Calculated properties

Within r2SCAN+rVV10, the reaction Sn-O + H2O → Sn-OH + H-O of one molecule with one Sn-O bond in amorphous SnO2 network (attack on Sn bonded to 6 O, cleaving one typical 2.05 Å bond to O that links 3 Sn, at 102° and 130° to that bond) (remark: a learned potential made the glass; other bonds change too; includes a lasting rearrangement of the glass) is found to have a zero-point correction to the energy of the molecule beside the bond before it reacts (relative to the free gas and the empty glass) of 0.09 eV. The reaction Si-O + H2S → Si-SH + H-O of one molecule with one Si-O bond in FSG (SiOF) with 7 at.% F (modeled as Si36F8O68) (breaking one 1.63 Å bond, chosen for its low saddle-point energy, between an attacked Si with 4 O ligands and a leaving O linking 2 Si at an angle of 132°) was studied in rev-vdW-DF2 on r2SCAN+rVV10 geometries (remark: the same calculation in r2SCAN+rVV10 missed its lab check on reaction energies; the glass is a bond-switching model), where its reaction energy (from the free gas and the empty glass, negative if favourable) equals 1.15 eV. Within DFT (r2SCAN), He interstitial migration in tungsten disilicide (I4/mmm, No. 139) (at the highest-energy saddle point for 3D diffusion, He coordinated by 1 W) is found to have a shortest He-W distance of 1.60 Å, a distance of He from the nearest ideal W site of 1.31 Å and a length of He's hop of 2.47 Å. Cu(dmap)2 + OH → Cu(CH3N(CH3)CHCH(CH3)O)(dmap) + H2O (gas-phase abstraction) (dmap: 1-dimethylamino-2-propoxide) was studied in transition-state theory with Eckart tunneling on ωB97M-V//ωB97X-D3(BJ) (remark: not checked against measurements; spin-contaminated; overstated, as the saddle lies below the reactants), where its log10 of the reaction probability per collision (100 °C, high-pressure limit) equals -4.1, its log10 of the reaction probability per collision (200 °C, high-pressure limit) equals -4.2, its log10 of the reaction probability per collision (300 °C, high-pressure limit) equals -4.3 and its log10 of the reaction probability per collision (400 °C, high-pressure limit) equals -4.3.